* free-standing HfO$_2$ slab (parent phase: monoclinic P21/c, orientation: (001), cation layers: 6), (2×1) surface supercell, unpassivated, 2 Sm_Hf + 1 V_O per 53 Å², dopants in the central layers: r2SCAN+rVV10 (remark: not checked against measurements; the doped film is only metastable) solution energy of Sm taking up bixbyite Sm$_2$O$_3$ and giving off monoclinic HfO$_2$ 0.863 eV per Sm, absolute change in vacuum-level offset upon doping 0.56 eV